DFT results

HSE03 predicts that ordered Mg0.5Cd0.5Sc (#225) (on the lattice of MgSc2In) has a computed band gap of 0.00 eV.